First-principles data

We ran HSE06 on a Ca–W defect pair (Ca_{Hf}–W_{Hf}) in m-hafnium(IV) oxide (charge -2, spin 1, about C1 symmetry, nucleus: Hf with 7 O at 2.05 to 2.23 Å, 3.41 Å from the atom with the most spin) (remark: hardly checked against measurements for such a metal; the isotropic part lacks core polarization) and found that its isotropic ¹⁷⁷Hf hyperfine coupling a is 4.79 MHz and its axial ¹⁷⁷Hf hyperfine coupling b (A∥ = a + 2b) is 0.16 MHz.